Simulation summary

Crystal; Case; Theory; Remark; ⁷¹Ga quadrupolar coupling constant C_Q [MHz]; Electric field gradient asymmetry parameter
amorphous InGaZnO4; "Ga atom (bonded to 4 O; 3.29 Å from the defect) at an O vacancy holding one H (charge -1; as H on metal; the missing O was bonded to 2 In, 1 Ga and 1 Zn; nearest metals In at 1.6 Å, In at 2.0 Å, Zn at 2.2 Å, Ga at 3.3 Å and Ga at 3.4 Å)"; r2SCAN meta-GGA; "such values missed their lab check; a learned potential made the glass; metals trap two of the electrons, and in HSE06 such forms are almost never as stable as charge +1"; -11.7; 0.66